Calculated properties

| Crystal | Case | Method | Remark | Fermi-referenced Cu 2p3/2 XPS binding energy calibrated to a single measured peak [eV] | Cu 2p3/2 CLS relative to the substrate component [eV] | Initial-state Cu 2p3/2 chemical shift referenced to the substrate signal [eV] | Cu 2p3/2 final-state shift vs. the substrate line [eV] |
|---|---|---|---|---|---|---|---|
| bare Cu(111) surface | surface Cu atom (bonded to 9 Cu, and to Si of the adsorbate; level with the adsorbate-free surface's top heavy atom; Cu-Cu 2.49 to 2.58 Å, Cu-adsorbate Si 2.31 Å; one of 2 alike) beside the adsorbed product of the step SiMe3* → SiMe2* + Me* (earlier: SiMe3(NMe2) dissociates at its bond to NMe2), coverage 1.14 per nm² | r²SCAN ΔSCF on r²SCAN+rVV10 geometries | its lab check passed, but had no case like this; the product may have lower forms | 933.06 | 0.26 | 0.38 | -0.12 |